formula  space group  method  remark  mixing energy relative to Ge2N2O and Si2N2O in the Cmc21 structure [meV per atom]
SiGeN2O  Cc  DFT (LDA)  doubtful: it includes the strain energy of another functional's geometry  0.275